DFT results

- MoS4Se2Ti2 (P-6m2): rVV10 density ρ 4.286 g/cm3, average nearest-neighbor distance 2.496 Å, lattice constant a 3.366 Å, unit-cell parameter c 18.87 Å, average distance from the Ti site to its 6 nearest neighbors 2.462 Å
- Mg4S2SeTe (R3m): r2SCAN meta-GGA density ρ 2.926 g/cm3, average nearest-neighbor distance 2.519 Å, lattice constant a 4.187 Å, unit-cell parameter c 41.27 Å, average distance from the Mg site to its 4 nearest neighbors 2.574 Å
- RhAl7 (P4/mmm): r2SCAN meta-GGA density ρ 4.000 g/cm3, average nearest-neighbor distance 2.727 Å, lattice constant a 3.922 Å, unit-cell parameter c 7.873 Å, average distance from the Rh site to its 12 nearest neighbors 2.732 Å
- TiW4 (I4/m): r2SCAN meta-GGA density ρ 16.43 g/cm3, average nearest-neighbor distance 2.727 Å, lattice constant a 7.084 Å, unit-cell parameter c 3.155 Å, average distance from the Ti site to its 8 nearest neighbors 2.762 Å
- Sn4S2SeTe (Cm): DFT (PBEsol) density ρ 5.933 g/cm3, average nearest-neighbor distance 2.859 Å, lattice constant a 14.06 Å, lattice parameter b 4.194 Å, unit-cell parameter c 7.163 Å, angle between the a and c axes of the conventional cell 98.96 deg
- Mn3FeRh2 (P4/mmm): r2SCAN meta-GGA density ρ 8.523 g/cm3, average nearest-neighbor distance 2.612 Å, lattice constant a 2.993 Å, unit-cell parameter c 9.278 Å, average distance from the Mn site to its 14 nearest neighbors 2.795 Å
- Na2Nb5O16Ta (P1): r2SCAN meta-GGA density ρ 5.365 g/cm3, average nearest-neighbor distance 1.912 Å, lattice constant a 5.153 Å, lattice parameter b 7.590 Å, unit-cell parameter c 7.650 Å, average distance from the Na site to its 6 nearest neighbors 2.374 Å
- TiCrRu5Ir (Amm2): r2SCAN meta-GGA density ρ 12.13 g/cm3, average nearest-neighbor distance 2.596 Å, lattice constant a 3.769 Å, lattice parameter b 7.621 Å, unit-cell parameter c 7.599 Å, average bond length from Ir to its 12 closest atoms 2.697 Å